Simulation summary

* titanium(IV) carbide (Fm-3m, cubic), vacancy-mediated Co diffusion, substitutional on the Ti site, paired with V_Ti: DFT-r2SCAN Bader charge of Co (at the transition state) 0.71 e, magnetic moment of Co (at the transition state) 0.91 μB, relaxation volume (at the transition state) 3.1 Å³, shortest Co-C distance (at the transition state) 1.94 Å
* bare Co(0001), surface Co atom (bonded to 9 Co, and to Cl of the adsorbate; 0.1 Å above the adsorbate-free surface's top heavy atom; one of 7 alike) beside reacted Si2Cl6 (split into Cl3Si2 (on Co) and 3 × Cl (on Co)), coverage 1.19 per nm²: r2SCAN on r2SCAN+rVV10 geometries (remark: other products may be lower) Bader charge of Co (ground state) 0.20 e, Bader charge of Co (with the core hole, counting its charge) 0.05 e, local spin moment of Co (ground state) 1.93 μB, local spin moment of Co (with the core hole) 0.53 μB, range of the initial-state Co 2p3/2 shifts over the like atoms (highest less lowest) 0.08 eV
* clean Mo(110) surface, Co atom (in C5H5Co; bonded to 5 C, and to 4 Mo of the surface) of the adsorbed product of the step Co(C5H5)(CO)* → Co(C5H5)* + CO* (earlier: CoCp(CO)2 dissociates at its bond to CO), at a coverage of 0.89/nm²: r2SCAN on r2SCAN+rVV10 geometries (remark: the product may have lower forms) Bader charge of Co (ground state) -0.13 e, Bader charge of Co (with the core hole, counting its charge) -0.14 e, adsorbate's gain of Bader electrons with the core hole (which overstates the charge transfer) 0.98
* titanium trialuminide (I4/mmm, tetragonal), Co dopant on a Ti site: DFT-r2SCAN Bader charge of Co -0.98 e, magnetic moment of Co 1.27 μB, relaxation volume -7.2 Å³, shortest Co-Al distance 2.63 Å
* NiAl (Pm-3m), Co migration by the vacancy mechanism, on Ni's site, paired with a vacancy of Ni: DFT-r2SCAN Bader charge of Co (in the lowest state) -1.92 e, magnetic moment of Co (in the lowest state) 1.16 μB, relaxation volume (in the lowest state) -2.8 Å³, shortest Co-Al distance (in the lowest state) 2.48 Å, shortest Co-Ni distance (in the lowest state) 2.85 Å
* clean CoSi2(111) with the surface stacking sequence Si/Co/Si, surface Co atom (bonded to 7 Si, and to N of the adsorbate; 0.5 Å below the adsorbate-free surface's top heavy atom) beside intact adsorbed NH2, at a coverage of 0.91/nm²: r2SCAN on r2SCAN+rVV10 geometries Bader charge of Co (ground state) -0.68 e, Bader charge of Co (with the core hole, counting its charge) -0.47 e
* ditantalum carbide (P-3m1, trigonal), Co diffusing interstitially: DFT-r2SCAN Bader charge of Co (at the transition state) -0.72 e, magnetic moment of Co (at the transition state) 0.0 μB, relaxation volume (at the transition state) 15.8 Å³, shortest Co-C distance (at the transition state) 1.85 Å, shortest Co-Ta distance (at the transition state) 2.08 Å
* columbium carbide (Fm-3m, cubic), Co diffusing interstitially: DFT-r2SCAN Bader charge of Co (at the transition state) -0.07 e, magnetic moment of Co (at the transition state) 0.0 μB, relaxation volume (at the transition state) 16.3 Å³, shortest Co-C distance (at the transition state) 1.81 Å, shortest Co-Nb distance (at the transition state) 2.01 Å